Simulation summary

solid C8H12GeO8 (SMILES CC(=O)[O][Ge]([O]C(C)=O)([O]C(C)=O)[O]C(C)=O), molecular crystal, space group P-421c, 2 formula units per primitive cell, hypothetical packing copied from the Si analogue by r2SCAN-D4//rev-vdW-DF2 (remark: the same calculation in rev-vdW-DF2 missed its lab check on differences between like compounds) -> E_sub (no ZPE or thermal corrections) 111.5 kJ/mol, heat of sublimation at 298 K 105.8 kJ/mol, static sublimation energy (D4 dispersion term only) 56.1 kJ/mol
solid Hf(C7H7)(C5H5) (C7H7 has SMILES C1=CC=C[CH-]C=C1), molecular crystal, space group Pnma, 4 formula units per primitive cell, hypothetical packing copied from the Zr analogue by r2SCAN-D4//rev-vdW-DF2 (remark: the same calculation in rev-vdW-DF2 missed its lab check on differences between like compounds) -> E_sub (no ZPE or thermal corrections) 95.7 kJ/mol, heat of sublimation at 298 K 89.6 kJ/mol, static sublimation energy (D4 dispersion term only) 52.2 kJ/mol
solid Cu(C8H15N2)2 (C8H15N2 has SMILES CC[N-]C(C)=CC(C)=NC), molecular crystal, space group P-1, 4 formula units per primitive cell by PBE0-D4//rev-vdW-DF2 (remark: the same calculation in rev-vdW-DF2 missed its lab check on differences between like compounds) -> E_sub (no ZPE or thermal corrections) 114.7 kJ/mol, enthalpy of sublimation at 298 K, estimated as the static sublimation energy minus 2RT 109.7 kJ/mol, static sublimation energy (D4 dispersion term only) 130.5 kJ/mol
solid C4H9F3Si (SMILES C[Si](C)(C)C(F)(F)F), molecular crystal, space group P21/m, 2 formula units per primitive cell by r2SCAN-D4//rev-vdW-DF2 (remark: the same calculation in rev-vdW-DF2 missed its lab check on differences between like compounds) -> E_sub (no ZPE or thermal corrections) 50.9 kJ/mol, heat of sublimation at 298 K 45.8 kJ/mol, static sublimation energy (D4 dispersion term only) 27.5 kJ/mol
solid Ti(C14H25N2)2(NMe2)2 (C14H25N2 has SMILES CC(=NC1CCCCC1)[N-]C1CCCCC1), molecular crystal, space group P21, 2 formula units per primitive cell by PBE0-D4//rev-vdW-DF2 (remark: the same calculation in rev-vdW-DF2 missed its lab check on differences between like compounds) -> E_sub (no ZPE or thermal corrections) 137.3 kJ/mol, enthalpy of sublimation at 298 K, estimated as the static sublimation energy minus 2RT 132.3 kJ/mol, static sublimation energy (D4 dispersion term only) 166.9 kJ/mol
the sublimation Ag2(C10H19N2)2(s) → Ag2(C10H19N2)2(g) (C10H19N2 has SMILES CC(C)(C)N=C1CCC(C)(C)[N-]1), molecular crystal, space group P21/c, 2 formula units per primitive cell by r2SCAN-D4//rev-vdW-DF2 (remark: the same calculation in rev-vdW-DF2 missed its lab check on differences between like compounds) -> E_sub (no ZPE or thermal corrections) 148.7 kJ/mol, enthalpy of sublimation at 298 K, estimated as the static sublimation energy minus 2RT 143.7 kJ/mol, static sublimation energy (D4 dispersion term only) 101.5 kJ/mol
solid Mo(C5H12N2S)(CO)5 (C5H12N2S has SMILES CN(C)C(=S)N(C)C), molecular crystal, space group P21/c, 4 formula units per primitive cell by r2SCAN+rVV10//rev-vdW-DF2 (remark: the same calculation in rev-vdW-DF2 missed its lab check on differences between like compounds) -> E_sub (no ZPE or thermal corrections) 140.2 kJ/mol, heat of sublimation at 298 K 134.8 kJ/mol
solid Ga(hmds)(C7H13N)H2 (C7H13N has SMILES C1CN2CCC1CC2), molecular crystal, space group P21/c, 4 formula units per primitive cell by rev-vdW-DF2 (remark: this method missed its lab check on differences between like compounds; this functional's sublimation energies depend on the pseudopotentials) -> E_sub (no ZPE or thermal corrections) 128.2 kJ/mol, enthalpy of sublimation at 298 K, estimated as the static sublimation energy minus 2RT 123.3 kJ/mol, energy cost of breaking up the lattice into free molecules without geometry relaxation 133.2 kJ/mol, negative of the monomer deformation energy in the crystal (−E_def) -5.0 kJ/mol
solid Ga(NH3)Cl3, molecular crystal, space group Pbca, 8 formula units per primitive cell, hypothetical packing copied from the Al analogue by r2SCAN-D4//rev-vdW-DF2 (remark: the same calculation in rev-vdW-DF2 missed its lab check on differences between like compounds; a free molecule has an imaginary mode) -> E_sub (no ZPE or thermal corrections) 110.9 kJ/mol, heat of sublimation at 298 K 105.9 kJ/mol, static sublimation energy (D4 dispersion term only) 32.2 kJ/mol
solid Ga(CH2SiMe3)3 (CH2SiMe3 has SMILES C[Si](C)(C)[CH2-]), molecular crystal, space group P-1, 2 formula units per primitive cell, hypothetical packing copied from the In analogue by r2SCAN-D4//rev-vdW-DF2 (remark: the same calculation in rev-vdW-DF2 missed its lab check on differences between like compounds) -> E_sub (no ZPE or thermal corrections) 96.6 kJ/mol, enthalpy of sublimation at 298 K, estimated as the static sublimation energy minus 2RT 91.6 kJ/mol, static sublimation energy (D4 dispersion term only) 79.0 kJ/mol
solid Ta(NEt2)5, molecular crystal, space group P1, 3 formula units per primitive cell, hypothetical packing copied from the Nb analogue by r2SCAN-D4//rev-vdW-DF2 (remark: the same calculation in rev-vdW-DF2 missed its lab check on differences between like compounds) -> E_sub (no ZPE or thermal corrections) 120.1 kJ/mol, enthalpy of sublimation at 298 K, estimated as the static sublimation energy minus 2RT 115.2 kJ/mol, static sublimation energy (D4 dispersion term only) 85.6 kJ/mol
sublimation reaction 2 CdCl2(s) → Cd2Cl4(g), layered structure, space group R-3m, 1 formula unit per primitive cell by r2SCAN+rVV10//rev-vdW-DF2 (remark: the same calculation in rev-vdW-DF2 missed its lab check on differences between like compounds) -> E_sub (no ZPE or thermal corrections) 290.3 kJ/mol, heat of sublimation at 298 K 285.5 kJ/mol
solid Ti(dme)Cl4, molecular crystal, space group I-42d, 4 formula units per primitive cell by r2SCAN-D4//rev-vdW-DF2 (remark: the same calculation in rev-vdW-DF2 missed its lab check on differences between like compounds) -> E_sub (no ZPE or thermal corrections) 109.2 kJ/mol, enthalpy of sublimation at 298 K, estimated as the static sublimation energy minus 2RT 104.3 kJ/mol, static sublimation energy (D4 dispersion term only) 46.8 kJ/mol
solid Co(C15H21Si) (C15H21Si has SMILES CC1=C(C)C(C[Si](C)(C)c2ccc[cH-]2)=C1C), molecular crystal, space group P-1, 4 formula units per primitive cell by r2SCAN+rVV10//rev-vdW-DF2 (remark: the same calculation in rev-vdW-DF2 missed its lab check on differences between like compounds) -> E_sub (no ZPE or thermal corrections) 103.3 kJ/mol, enthalpy of sublimation at 298 K, estimated as the static sublimation energy minus 2RT 98.3 kJ/mol
sublimation Ga2(C5H10N)2H4(s) → Ga2(C5H10N)2H4(g) (C5H10N has SMILES C1CC[N-]CC1), molecular crystal, space group P21/c, 2 formula units per primitive cell by PBE0-D4//rev-vdW-DF2 (remark: the same calculation in rev-vdW-DF2 missed its lab check on differences between like compounds) -> E_sub (no ZPE or thermal corrections) 101.9 kJ/mol, heat of sublimation at 298 K 97.5 kJ/mol, static sublimation energy (D4 dispersion term only) 105.9 kJ/mol
solid Cu(C7H11N2)2 (C7H11N2 has SMILES CC([NH-])=CC1=NCCC1), molecular crystal, space group P-1, 2 formula units per primitive cell by r2SCAN+rVV10//rev-vdW-DF2 (remark: the same calculation in rev-vdW-DF2 missed its lab check on differences between like compounds) -> E_sub (no ZPE or thermal corrections) 153.0 kJ/mol, heat of sublimation at 298 K 146.7 kJ/mol
solid Pt(C8H8F6NO2)2 (C8H8F6NO2 has SMILES COCCN=C(C=C([O-])C(F)(F)F)C(F)(F)F), molecular crystal, space group P-1, 2 formula units per primitive cell, hypothetical packing copied from the Pd analogue, an ordered model of a disordered crystal by PBE0-D4//rev-vdW-DF2 (remark: the same calculation in rev-vdW-DF2 missed its lab check on differences between like compounds) -> E_sub (no ZPE or thermal corrections) 118.7 kJ/mol, enthalpy of sublimation at 298 K, estimated as the static sublimation energy minus 2RT 113.7 kJ/mol, static sublimation energy (D4 dispersion term only) 145.5 kJ/mol
sublimation 1/2 Zn2(C14H25N2Si)2(Me)2(s) → ZnC15H28N2Si(g) (C14H25N2Si has SMILES CC(C)C(C)(C)[Si](C)(C)[N-]Cc1ccccn1), molecular crystal, space group P21/c, 2 formula units per primitive cell by r2SCAN+rVV10//rev-vdW-DF2 (remark: the same calculation in rev-vdW-DF2 missed its lab check on differences between like compounds) -> E_sub (no ZPE or thermal corrections) 158.7 kJ/mol, enthalpy of sublimation at 298 K, estimated as the static sublimation energy minus 2RT 153.7 kJ/mol
solid Ru(C8H10O)(acac)2 (C8H10O has SMILES C1=CC2CC=CC(C1)O2), molecular crystal, space group P-1, 2 formula units per primitive cell by rev-vdW-DF2 (remark: this method missed its lab check on differences between like compounds; this functional's sublimation energies depend on the pseudopotentials) -> E_sub (no ZPE or thermal corrections) 144.9 kJ/mol, enthalpy of sublimation at 298 K, estimated as the static sublimation energy minus 2RT 140.0 kJ/mol, energy cost of breaking up the lattice into free molecules without geometry relaxation 151.3 kJ/mol, negative of the monomer deformation energy in the crystal (−E_def) -6.4 kJ/mol
solid C10H36N10Si2 (SMILES CN(C)N[SiH](NN(C)C)N(N(C)C)[SiH](NN(C)C)NN(C)C), molecular crystal, space group P-1, 4 formula units per primitive cell by r2SCAN-D4//rev-vdW-DF2 (remark: the same calculation in rev-vdW-DF2 missed its lab check on differences between like compounds) -> E_sub (no ZPE or thermal corrections) 120.2 kJ/mol, enthalpy of sublimation at 298 K, estimated as the static sublimation energy minus 2RT 115.2 kJ/mol, static sublimation energy (D4 dispersion term only) 74.0 kJ/mol
solid C3H6F5NOSi (SMILES C[N+]1(C)O[Si-]1(F)(F)C(F)(F)F), molecular crystal, space group Pnma, 4 formula units per primitive cell by PBE0-D4//rev-vdW-DF2 (remark: the same calculation in rev-vdW-DF2 missed its lab check on differences between like compounds; the molecule's bonding changes as it leaves the crystal) -> E_sub (no ZPE or thermal corrections) 65.6 kJ/mol, heat of sublimation at 298 K 60.5 kJ/mol, static sublimation energy (D4 dispersion term only) 48.3 kJ/mol
sublimation of solid Nb2Cl10 to gaseous Nb2Cl10, molecular crystal, space group C2/m, 3 formula units per primitive cell by r2SCAN+rVV10//rev-vdW-DF2 (remark: the same calculation in rev-vdW-DF2 missed its lab check on differences between like compounds) -> E_sub (no ZPE or thermal corrections) 122.5 kJ/mol, heat of sublimation at 298 K 117.5 kJ/mol
solid Ru(C9H12)(acac)2 (C9H12 has SMILES C1=CC2CC=CC(C1)C2), molecular crystal, space group P-1, 2 formula units per primitive cell by PBE0-D4//rev-vdW-DF2 (remark: the same calculation in rev-vdW-DF2 missed its lab check on differences between like compounds) -> E_sub (no ZPE or thermal corrections) 118.8 kJ/mol, enthalpy of sublimation at 298 K, estimated as the static sublimation energy minus 2RT 113.8 kJ/mol, static sublimation energy (D4 dispersion term only) 134.9 kJ/mol
the sublimation 1/2 Zr2(dmap)2(OiPr)6(s) → ZrC14H33NO4(g), molecular crystal, space group P-1, 2 formula units per primitive cell, an ordered model of a disordered crystal by r2SCAN+rVV10//rev-vdW-DF2 (remark: the same calculation in rev-vdW-DF2 missed its lab check on differences between like compounds) -> E_sub (no ZPE or thermal corrections) 179.5 kJ/mol, enthalpy of sublimation at 298 K, estimated as the static sublimation energy minus 2RT 174.5 kJ/mol